First-principles data

r2SCAN+rVV10 run on C34H20F4O2 [P-1] finished: distance to the next valence band = 1.85 eV
r2SCAN+rVV10 run on C4H4N4O [P21/c] finished: distance to the next valence band = 0.00 eV
r2SCAN+rVV10 run on Cs3KAu2Sb2 (cesium potassium gold antimonide) [Pm] finished: distance to the next valence band = 0.64 eV
r2SCAN+rVV10 run on TlKGeS3 [C2/m] finished: distance to the next valence band = 0.18 eV